When the reaction RuOF4(g) + 2 NH3(g) → Ru(s) + N2(g) + H2O(g) + 4 HF(g) is calculated with ωB97M(2) with measured sublimation enthalpies (remark: the same calculation in ωB97M-V missed its lab check), the ΔH_298K for the reaction is -4.68 eV. When the reaction Mo((CH3)3CN)2(N(CH3)2)2(g) + 5 chd(g) → Mo(s) + 5 cyclo[CH2CH2CH2CH2CHCH](g) + 2 CH3C(CH2)CH3(g) + 4 HCN(g) (chd: 1,3-cyclohexadiene) is calculated with ωB97M-V with measured sublimation enthalpies (remark: this method missed its lab check), the ΔH_298K for the reaction is -0.43 eV. When the reaction Rh(acac)3(g) + 3/2 Al(CH3)3(g) → Rh(s) + 3/2 Al(acac)(CH3)2(g) + 3/2 Hacac(g) + 3/4 C2H4(g) (Hacac: acetylacetone (enol), acac: acetylacetonate) is calculated with ωB97M-V with measured sublimation enthalpies (remark: this method missed its lab check), the ΔH_298K for the reaction is -3.64 eV.